Within r²SCAN+SOC, the intermetallic Hf3MoRu2 (1 1 0) surface in P4/mmm (film thickness 9.1 Å) is found to have a mean density of states in a window of roughly ±0.2 eV centred on E_F of 0.965 states/eV per atom.
Within HSE06, La4AgZn2Al in C2/m is found to have a calculated bandgap energy of 0.00 eV.
A Ta dopant on a Sn site (Ta_Sn) (next to 4 S and 2 Se) in Nb2Sn3S6Se4 in P1 (site fraction 1/6) was studied in r²SCAN+D3(BJ), where its unit-cell parameter a equals 3.629 angstrom, its b lattice parameter equals 5.938 angstrom, its unit cell dimension c equals 16.52 angstrom, its mean dopant–neighbour distance over the 6 closest atoms equals 2.510 angstrom and its atomic volume change ΔΩ/Ω_0 equals -1.119 %.
Pb substituting for Sn (4-fold site) in SrMg2Sn2 in Cmme (1 in 12) was studied in r²SCAN (remark: doubtful: it includes the strain energy of another functional's geometry), where its ΔE_sub equals 0.10 eV.
A neutral Ba vacancy (V_Ba) (12-fold site) in barium scandium antimonide (Ba3Sc2Sb4) in C2/m (cell size N_atoms = 36) was studied in PBEsol, where its calculated HOMO-LUMO energy gap ΔE_HL equals 0.000 eV.
SrPbCuO2F2 in Cmcm was studied in PBEsol+DMFT, where its maximum long-time d-shell magnetic moment in the paramagnetic phase equals 0.762 Bohr magnetons and its largest instantaneous d-shell magnetic moment equals 0.909 Bohr magnetons.
Cs2Ga2As2O in C2/m was studied in PBEsol, where its polycrystalline shear modulus in the Voigt-Reuss-Hill approximation equals 20.23 GPa, its Hill Young's modulus E_H equals 49.64 GPa, its Poisson's ratio (Voigt–Reuss–Hill average) equals 0.227, its longitudinal acoustic velocity (polycrystalline average) equals 3.304 km s⁻¹ and its polycrystalline transverse sound velocity equals 1.965 km s⁻¹.
Within MACE-MPA-0 (machine-learned potential), ordered Hf2.5Zr0.5O in C2 is found to have an incompressibility of 177 GPa.
A C dopant on a P site (C_P) in Ga4Al2N5P in Cm (site fraction 1/6) was studied in HSE12s, where its calculated HOMO-LUMO energy gap ΔE_HL equals 0.000 eV.
Within WC, intermetallic Zr2Co2Zn in C2/m is found to have a mean density of states in a window of roughly ±0.4 eV centred on E_F of 0.905 states/eV per atom.
Within r²SCAN+rVV10, Re substituting for Ti in 1T-TiSe2 in P-3m1 (25% Re) is found to have a mean density of states in a window of roughly ±0.4 eV centred on E_F of 0.521 states/eV per atom.
intermetallic Fe2PtPd in P4/mmm was studied in PBEsol, where its net magnetic moment μ equals 1.61 Bohr magnetons per atom.